Simulation summary

* Al₄Ga₃AuSr₂ (P4̄m2): DFT (r2SCAN) λ at the reflectance dip 720 nm, reflectance at the dip minimum 50 %
* YNiCuAl (R3m): DFT (r2SCAN) λ at the reflectance dip 550 nm, reflectance at the dip minimum 53 %
* TiNbWIr (F-43m): DFT (r2SCAN) λ at the reflectance dip 490 nm, reflectance at the dip minimum 60 %
* Y₂CaS₃ (P3̄m1): DFT (r2SCAN) λ at the reflectance dip 400 nm, reflectance at the dip minimum 5 %